| crystal | space group | case | theory | remark | result |
|---|---|---|---|---|---|
| α-GeTe | R3m | -0.8% biaxial strain in the (11-20) plane | DFT-r2SCAN | - | E<sub>strain</sub> 1.104 meV atom⁻¹; mean in-plane stress (negative in compression) -0.651 GPa |
| ordered InGa<sub>0.5</sub>Al<sub>0.5</sub>O<sub>3</sub> | P-6m2 | - | DFT-PBE | - | ΔH<sub>f</sub> -1.95 eV per atom |
| SrNi<sub>2</sub>Ag<sub>3</sub> | P6/mmm | -0.5% biaxial strain in the (0001) plane | DFT-PBEsol | doubtful | density of states within about 0.2 eV of the Fermi energy 0.548 states/eV per atom |
| YVO<sub>2</sub>Se<sub>2</sub> | P-4m2 | - | DFT-PBE | - | ΔH<sub>f</sub> -1.29 eV per atom |